Within RPBE//rev-vdW-DF2, the BHN(CH₃)₂* fragmentation step giving N(CH₃)₂* + BH* on an Mo(321) slab is found to have an ETS − EIS, with the adsorbed reactant as initial state of 0.74 eV.